Calculated properties

Q: What does LAK on r2SCAN geometries give for 4H-SiC (space group P6₃mc) with 0.781% of the Si atoms replaced by Sb (3.8×10²⁰ cm⁻³) (periodic array of neutral dopants, site beside 4 C (hexagonal), at the undoped r2SCAN lattice, site symmetry 3m, no spin-orbit coupling) (remark: the same calculation in HSE06 missed its lab check; another form is close in energy, and other methods may prefer it)?
A: The Fermi level position above the VBM is 3.179 eV, the optical effective mass of the conduction electrons is 0.416 m₀ and the intraband plasma frequency is 1.12 eV.

Q: What does DFT (r2SCAN) give for SnO2 (P42/mnm) with Mo on 2.08% of the Sn sites (5.7×10²⁰ cm⁻³) (periodic array of neutral dopants, at the undoped r2SCAN lattice, no spin-orbit coupling) (remark: the same calculation in HSE06 missed its lab check; dopant states pin the Fermi level, so the carrier count is an estimate)?
A: The Fermi level position above the VBM is 2.183 eV and the doping-induced increase in optical bandgap is 0.437 eV.

Task: estimate the TASK on r2SCAN geometries result for InP (F-43m) at a substitutional Se doping level of 3.1×10²⁰ cm⁻³ (P-site dopant fraction x = 1.56%) (periodic array of neutral dopants, at the undoped r2SCAN+rVV10 lattice, no spin-orbit coupling) (remark: the same calculation in HSE06 missed its lab check; the sampled k-points may miss some valleys).
Answer: Fermi level position above the VBM 2.442 eV, doping-induced increase in optical bandgap 0.700 eV, optical effective mass of the conduction electrons 0.271 m₀ and intraband plasma frequency 1.25 eV

Q: What does DFT (r2SCAN) give for c-Ge (Fd-3m) at a substitutional As doping level of 2.0×10²⁰ cm⁻³ (atomic fraction 0.463%) (periodic array of neutral dopants, at the undoped r2SCAN lattice, no spin-orbit coupling, conduction band edge taken at L) (remark: the same calculation in HSE06 missed its lab check; the sampled k-points may miss some valleys)?
A: The Fermi level position above the VBM is 0.632 eV, the doping-induced increase in optical bandgap is 0.273 eV, the optical effective mass of the conduction electrons is 0.139 m₀ and the intraband plasma frequency is 1.42 eV.

Q: What does TASK on r2SCAN geometries give for P63mc GaN containing 1.2×10²¹ cm⁻³ of S_N substitutional defects (2.78% of N sites) (periodic array of neutral dopants, at the undoped r2SCAN lattice, no spin-orbit coupling) (remark: the same calculation in HSE06 missed its lab check)?
A: The Fermi level position above the VBM is 4.291 eV, the doping-induced increase in optical bandgap is 1.496 eV, the optical effective mass of the conduction electrons is 0.450 m₀ and the intraband plasma frequency is 1.93 eV.

Task: estimate the HSE06 on r2SCAN geometries result for SiGe (F-43m) at a substitutional P doping level of 3.7×10²⁰ cm⁻³ (Ge-site dopant fraction x = 1.56%) (ordered alloy, periodic array of neutral dopants, at the undoped r2SCAN lattice, no spin-orbit coupling) (remark: this method missed its lab check).
Answer: Fermi level position above the VBM 1.214 eV, optical effective mass of the conduction electrons 0.333 m₀ and intraband plasma frequency 1.23 eV

Q: What does LAK on r2SCAN geometries give for the F-43m phase of SiGe with P-for-Si substitution at 6.25% of the Si positions (doping level 1.5×10²¹ cm⁻³) (ordered alloy, periodic array of neutral dopants, at the undoped r2SCAN lattice, no spin-orbit coupling) (remark: the same calculation in HSE06 missed its lab check; the sampled k-points may miss some valleys)?
A: The Fermi level position above the VBM is 1.442 eV, the optical effective mass of the conduction electrons is 0.421 m₀ and the intraband plasma frequency is 2.19 eV.

Task: estimate the DFT (r2SCAN) result for R3m-structured InGaZnO4 with 7.7×10²⁰ Ti atoms per cubic centimeter in place of 6.25% of its Ga atoms (crystal with Ga and Zn in separate layers, periodic array of neutral dopants, at the undoped r2SCAN lattice, no spin-orbit coupling) (remark: the same calculation in HSE06 missed its lab check).
Answer: Fermi level position above the VBM 2.784 eV, doping-induced increase in optical bandgap 1.044 eV, optical effective mass of the conduction electrons 0.404 m₀ and intraband plasma frequency 1.62 eV

Q: What does TASK on r2SCAN geometries give for GaAs (F-43m) with Te on 3.7% of the As sites (8.1×10²⁰ cm⁻³) (periodic array of neutral dopants, at the undoped r2SCAN lattice, no spin-orbit coupling) (remark: the same calculation in HSE06 missed its lab check; the sampled k-points may miss some valleys)?
A: The Fermi level position above the VBM is 2.224 eV, the doping-induced increase in optical bandgap is 0.751 eV, the optical effective mass of the conduction electrons is 0.214 m₀ and the intraband plasma frequency is 2.29 eV.

Q: What does DFT (r2SCAN) give for SiGe (F-43m) with Bi on 3.7% of the Si sites (8.7×10²⁰ cm⁻³) (ordered alloy, periodic array of neutral dopants, at the undoped r2SCAN lattice, no spin-orbit coupling) (remark: the same calculation in HSE06 missed its lab check; the Fermi level is uncertain)?
A: The Fermi level position above the VBM is 0.989 eV.

Task: estimate the DFT (r2SCAN) result for SnO2 (P42/mnm) with W on 2.08% of the Sn sites (5.7×10²⁰ cm⁻³) (periodic array of neutral dopants, at the undoped r2SCAN lattice, no spin-orbit coupling) (remark: the same calculation in HSE06 missed its lab check).
Answer: Fermi level position above the VBM 2.714 eV, doping-induced increase in optical bandgap 1.055 eV, optical effective mass of the conduction electrons 0.351 m₀ and intraband plasma frequency 1.50 eV

Task: estimate the DFT (r2SCAN) result for InP (F-43m) with Te on 3.7% of the P sites (7.3×10²⁰ cm⁻³) (periodic array of neutral dopants, at the undoped r2SCAN+rVV10 lattice, no spin-orbit coupling) (remark: the same calculation in HSE06 missed its lab check; the sampled k-points may miss some valleys).
Answer: Fermi level position above the VBM 2.014 eV, doping-induced increase in optical bandgap 1.025 eV, optical effective mass of the conduction electrons 0.275 m₀ and intraband plasma frequency 1.91 eV